Calculated properties

Eu2Zn7Al (P-4m2, no. 115), +2% uniaxial strain parallel to [110] | r2SCAN meta-GGA | electron spin polarization in an energy window around E_F 48.33 % | largest atomic spin magnetic moment 6.842 μ_B | applied uniaxial stress (σ > 0 for tension) 1.120 GPa
FePt6Ni (P4/mmm, no. 123), (001) in-plane biaxial strain of +2%, no out-of-plane cell relaxation | r2SCAN meta-GGA (remark: doubtful) | electron spin polarization in an energy window around E_F 23.12 %
NbCoNiAl (P-43m, no. 215) | WC | electron spin polarization in an energy window around E_F -21.10 % | largest atomic spin magnetic moment 1.176 μ_B
Ba2IrCuO6 (I4/m, no. 87) | r2SCAN meta-GGA | electron spin polarization in an energy window around E_F 38.67 %